Calculated properties

1. low-density a-InGaZnO<sub>4</sub> (ρ = 5.24 g/cm³), In atom (bonded to 5 O; to 6 O without the defect; 2.34 Å from the defect) at an O vacancy (charge 0; the missing O was bonded to 2 In and 2 Zn; nearest metals In at 1.5 Å, Zn at 2.3 Å, In at 2.3 Å, Zn at 3.3 Å and Ga at 3.4 Å): DFT-r2SCAN (remark: not checked against measurements; a learned potential made the glass; with the core hole its sign may differ) In 1s binding energy shift in the initial-state approximation, relative to the In mean in the pristine film 0.49 eV, ΔE<sub>B</sub>(In 1s, initial state) with respect to the same site in the defect-free cell 0.38 eV